compound; space group; functional; result
InGeSe3; P-31m; r²SCAN+rVV10; "average self-force constant of In 93 N/m; average self-force constant of Ge 232 N/m; average self-force constant of Se 112 N/m"
tetragonal Ba₂AgSbO₆; I4/m; DFT-r2SCAN; "average self-force constant of Ag 316 N/m; average self-force constant of Ba 99 N/m; average self-force constant of Sb 485 N/m; average self-force constant of O 156 N/m"
cotunnite-type PbBr₂; -; r²SCAN+rVV10; "average self-force constant of Pb 45 N/m; average self-force constant of Br 47 N/m"
cubic BaLa₂O₄; Fd3̄m; DFT-r2SCAN; "average self-force constant of Ba 98 N/m; average self-force constant of La 194 N/m; average self-force constant of O 99 N/m"
hexagonal PrCuIn; P6̄2m; DFT-r2SCAN; "average self-force constant of Pr 84 N/m; average self-force constant of Cu 55 N/m; average self-force constant of In 81 N/m"
cubic K₂Sn₂O₃; -; DFT-r2SCAN; "average self-force constant of K 39 N/m; average self-force constant of Sn 241 N/m; average self-force constant of O 140 N/m"
trigonal LaAl(PO₄)₂; P3̄; DFT-r2SCAN; "average self-force constant of La 139 N/m; average self-force constant of Al 332 N/m; average self-force constant of P 1062 N/m; average self-force constant of O 370 N/m"
monoclinic Co₂TeO₃; C2/c; r²SCAN+U; "average self-force constant of Co 173 N/m; average self-force constant of Te 199 N/m; average self-force constant of O 183 N/m"
MgSc2SnO6; R3; DFT-r2SCAN; "average self-force constant of Mg 151 N/m; average self-force constant of Sc 259 N/m; average self-force constant of Sn 428 N/m; average self-force constant of O 201 N/m"
monoclinic Na₂MoO₂F₄; P2₁/c; DFT-r2SCAN; "average self-force constant of Na 53 N/m; average self-force constant of Mo 885 N/m; average self-force constant of O 302 N/m; average self-force constant of F 123 N/m"
Sr2TiO3F2; P4/nmm; DFT-r2SCAN; "average self-force constant of Sr 131 N/m; average self-force constant of Ti 461 N/m; average self-force constant of O 200 N/m; average self-force constant of F 75 N/m"
trigonal KLaFe(CN)₆; P3̄1c; DFT-r2SCAN; "average self-force constant of K 33 N/m; average self-force constant of La 164 N/m; average self-force constant of Fe 615 N/m; average self-force constant of C 697 N/m; average self-force constant of N 601 N/m"
tetragonal Ta₂NiRuSn₂; I4̄2d; DFT-r2SCAN; "average self-force constant of Ta 212 N/m; average self-force constant of Ni 174 N/m; average self-force constant of Ru 283 N/m; average self-force constant of Sn 195 N/m"
BiInO3; R-3; DFT-r2SCAN; "average self-force constant of Bi 180 N/m; average self-force constant of In 227 N/m; average self-force constant of O 137 N/m"
tetragonal CdBeTe₂; I4̄2d; r²SCAN+rVV10; "average self-force constant of Cd 82 N/m; average self-force constant of Be 94 N/m; average self-force constant of Te 124 N/m"
triclinic CuZnW₂O₈; P1; DFT-r2SCAN; "average self-force constant of Cu 170 N/m; average self-force constant of Zn 132 N/m; average self-force constant of W 732 N/m; average self-force constant of O 259 N/m"
AlPTe4; P-42c; r²SCAN+rVV10; "average self-force constant of Al 141 N/m; average self-force constant of P 180 N/m; average self-force constant of Te 96 N/m"
zuktamrurite (FeP₂); -; DFT-r2SCAN; "average self-force constant of Fe 337 N/m; average self-force constant of P 246 N/m"
SrAu2S2; I41/amd; r²SCAN+rVV10; "average self-force constant of Sr 61 N/m; average self-force constant of Au 120 N/m; average self-force constant of S 147 N/m"
zinc-blende InP; F4̄3m; r²SCAN+rVV10; "average self-force constant of In 144 N/m; average self-force constant of P 168 N/m"
MgHg2S3; Imm2; r²SCAN+rVV10; "average self-force constant of Mg 111 N/m; average self-force constant of Hg 70 N/m; average self-force constant of S 121 N/m"
monoclinic BaMg₂Ga₂N₄; Cm; DFT-r2SCAN; "average self-force constant of Ba 105 N/m; average self-force constant of Mg 188 N/m; average self-force constant of Ga 246 N/m; average self-force constant of N 209 N/m"
double perovskite La₂ZnTiO₆; -; DFT-r2SCAN; "average self-force constant of La 178 N/m; average self-force constant of Zn 135 N/m; average self-force constant of Ti 329 N/m; average self-force constant of O 159 N/m"
rhombohedral Lu₆IrO₁₂; R3̄; DFT-r2SCAN; "average self-force constant of Lu 242 N/m; average self-force constant of Ir 691 N/m; average self-force constant of O 197 N/m"
kieserite-type MgSeO₄·H₂O; -; DFT-r2SCAN; "average self-force constant of Mg 163 N/m; average self-force constant of H 249 N/m; average self-force constant of Se 995 N/m; average self-force constant of O 340 N/m"
monoclinic La₂ScVO₆; P2₁/c; r²SCAN+U; "average self-force constant of La 176 N/m; average self-force constant of Sc 280 N/m; average self-force constant of V 313 N/m; average self-force constant of O 160 N/m"
orthorhombic YCoO₃; Pnma; r²SCAN+U; "average self-force constant of Y 237 N/m; average self-force constant of Co 426 N/m; average self-force constant of O 224 N/m"
tetragonal Cs₂NaMnF₆; I4/mmm; r²SCAN+U; "average self-force constant of Cs 54 N/m; average self-force constant of Na 38 N/m; average self-force constant of Mn 385 N/m; average self-force constant of F 85 N/m"
monoclinic La₂Br₅; P2₁/m; r²SCAN+rVV10; "average self-force constant of La 111 N/m; average self-force constant of Br 60 N/m"
cubic Ca₄As₂Se; Fd3̄m; r²SCAN+rVV10; "average self-force constant of Ca 79 N/m; average self-force constant of As 104 N/m; average self-force constant of Se 61 N/m"
hexagonal NbS; P6̄m2; DFT-r2SCAN; "average self-force constant of Nb 198 N/m; average self-force constant of S 195 N/m"
Hg2P3Cl; C2/c; DFT-r2SCAN; "average self-force constant of Hg 92 N/m; average self-force constant of P 204 N/m; average self-force constant of Cl 30 N/m"